DFT results

crystal, system, theory, remark, theoretical doping-induced band gap change between the host-like band edges [eV]
"I-doped ZnO (P63mc, 6.25% of O sites substituted, 2.6×10²¹ cm⁻³)", "periodic array of neutral dopants, at the undoped r2SCAN lattice, no spin-orbit coupling", TASK on r²SCAN geometries, the same calculation in HSE06 missed its lab check, -0.309
F-43m SiGe host with gallium incorporated at 3.7% of the germanium lattice positions (8.7×10²⁰ cm⁻³), "ordered alloy, periodic array of neutral dopants, at the undoped r2SCAN lattice, no spin-orbit coupling", HSE06 on r²SCAN geometries, this method missed its lab check, -0.098
"Ta-doped SnO2 (P42/mnm, 3.12% of Sn sites substituted, 8.6×10²⁰ cm⁻³)", "periodic array of neutral dopants, at the undoped r2SCAN lattice, no spin-orbit coupling", TASK on r²SCAN geometries, the same calculation in HSE06 missed its lab check, 0.075
F-43m GaAs host with bismuth incorporated at 3.12% of the arsenic lattice positions (6.9×10²⁰ cm⁻³), "periodic array of neutral dopants, at the undoped r2SCAN lattice, no spin-orbit coupling", LAK on r²SCAN geometries, the same calculation in HSE06 missed its lab check, -0.093
InGaZnO4 (space group R3m) doped with 3.1×10²¹ cm⁻³ F on 6.25% of the O sites, "crystal with Ga and Zn in separate layers, periodic array of neutral dopants, site beside 1 Ga and 3 Zn, at the undoped r2SCAN lattice, site symmetry 3m, no spin-orbit coupling", TASK on r²SCAN geometries, "the same calculation in HSE06 missed its lab check; another form is close in energy, and other methods may prefer it", 0.035
antimony-doped SnO2 (space group P42/mnm) with 4.17% of the tin substituted (1.1×10²¹ dopant atoms/cm³), "periodic array of neutral dopants, at the undoped r2SCAN lattice, no spin-orbit coupling", LAK on r²SCAN geometries, the same calculation in HSE06 missed its lab check, -0.135
4H-SiC (P63mc) with a substitutional P concentration of 1.3×10²¹/cm³ (2.78% of C lattice sites), "periodic array of neutral dopants, site beside 4 Si (hexagonal), at the undoped r2SCAN lattice, site symmetry 3m, no spin-orbit coupling", r2SCAN meta-GGA, "the same calculation in HSE06 missed its lab check; another form is close in energy, and other methods may prefer it", -0.135
Si3Ge (P-4m2) with C on 0.694% of the Si sites (2.5×10²⁰ cm⁻³), "ordered alloy, periodic array of neutral dopants, site beside 4 Si, at the undoped r2SCAN lattice, site symmetry -42m, no spin-orbit coupling", TASK on r²SCAN geometries, "the same calculation in HSE06 missed its lab check; another form is close in energy, and other methods may prefer it", -0.010
GaN (P63mc) with Se on 1.39% of the N sites (6.1×10²⁰ cm⁻³), "periodic array of neutral dopants, at the undoped r2SCAN lattice, no spin-orbit coupling", LAK on r²SCAN geometries, the same calculation in HSE06 missed its lab check, -0.004
F-43m InAs host with tellurium incorporated at 1.56% of the arsenic lattice positions (2.8×10²⁰ cm⁻³), "periodic array of neutral dopants, at the undoped r2SCAN+rVV10 lattice, no spin-orbit coupling", LAK on r²SCAN geometries, the same calculation in HSE06 missed its lab check, 0.011
InGaZnO4 (space group R3m) doped with 3.1×10²¹ cm⁻³ La on 25% of the In sites, "crystal with Ga and Zn in separate layers, periodic array of neutral dopants, at the undoped r2SCAN lattice, no spin-orbit coupling", HSE06 on r²SCAN geometries, this method missed its lab check, 0.333
InGaZnO4 (space group R3m) doped with 3.1×10²¹ cm⁻³ Mg on 25% of the Zn sites, "crystal with Ga and Zn in separate layers, periodic array of neutral dopants, at the undoped r2SCAN lattice, no spin-orbit coupling", r2SCAN meta-GGA, the same calculation in HSE06 missed its lab check, 0.261